Computed values

Ga3 Ru2 Y3 (Cmcm, orthorhombic) by DFT (r2SCAN) → interband contribution to ε_2 at 3 eV 13, interband contribution to ε_2 at 5 eV 6.4
C₆H₆LiNO₄ (P2₁/c, monoclinic) by r2SCAN+rVV10 → Bader partial charge averaged over Li sites 0.90 e, Bader partial charge averaged over C sites 0.44 e, Bader partial charge averaged over O sites -1.16 e, Bader partial charge averaged over N sites -0.73 e, Bader partial charge averaged over H sites 0.30 e
TlBa2ReN4 (P21/m) by r2SCAN shifted to the HSE06 gap → E_onset (direct absorption, α = 1/μm) 3.13 eV, computed energy difference ΔE (absorption onset minus band gap) 0.39 eV, E_onset (direct absorption, α = 10/μm) 3.18 eV, optical absorption coefficient for vertical transitions at a wavelength of 589 nm 0.00 per μm, photovoltaic efficiency limit of a 0.5 μm film from direct optical transitions 2.7 %
La4SnP2 (Cmcm) by r2SCAN+rVV10 → elastic constant C11 98.0 GPa, elastic constant C12 50.9 GPa, elastic constant C13 37.9 GPa, elastic constant C22 79.7 GPa, elastic constant C23 46.3 GPa, elastic constant C33 88.7 GPa
Ag1 Au6 Y2 (C2/m, monoclinic) by DFT (r2SCAN) → first-neighbor distance r(Au–Au) 2.85 Å, first-neighbor distance r(Ag–Au) 2.89 Å, first-neighbor distance r(Y–Au) 2.94 Å
Al6 Rh5 (Immm, orthorhombic) by DFT (r2SCAN) → plasma energy 4.33 eV, RMS Fermi velocity 5.78 ×10⁵ m/s, λ × ρ_0 17.9 ×10⁻¹⁶ Ω m², minimum unscreened plasma frequency 3.23 eV, maximum plasma frequency 5.56 eV, product of resistivity and electron mean free path along the most favourable axis 10.4 ×10⁻¹⁶ Ω m²
Cl12 Ni1 Sc7 (R-3, rhombohedral) by DFT (r2SCAN) → saturation magnetization 0.025 T
YbBe2H6 (P-1) by DFT (r2SCAN) → Bader partial charge averaged over Yb sites 1.59 e, Bader partial charge averaged over Be sites 1.63 e, Bader partial charge averaged over H sites -0.81 e